BeMgTe₂ [I4̄2d] by r²SCAN+rVV10 => magnetic moment per atom 0.00 Bohr magnetons per atom
PbCd₃Ca₄(103) surface [I4/mmm] by r²SCAN => work function φ 2.96 eV